Crystal & Symmetry & Method & Computed band gap [eV] \\
\hline
Nb$_5$Al$_4$C$_5$N$_4$ & R3m, no. 160 & DFT-r2SCAN & 0.00 \\